Simulation summary

| Crystal | System | Method | Remark | Barrier for the back reaction of the adsorbed products [eV] |
|---|---|---|---|---|
| hydroxylated α-cristobalite SiO₂(101) with 4.9 single silanols per nm² | reaction O-SiH(NMe2)2* + H2O → O-SiH(NMe2)(OH)* + HNMe2 (co-reactant's ligand exchange; following O-H* + SiH(NMe2)3 → O-SiH(NMe2)2* + HNMe2; the grafted Si is bonded to one O of the surface), 1.63 nm² cell | ωB97M-V//r2SCAN+rVV10 with a CCSD(T) cluster correction | r2SCAN+rVV10 missed its lab check on barriers; a higher saddle may lie on the way; other bonds change too; the by-product is still bonded | 0.59 |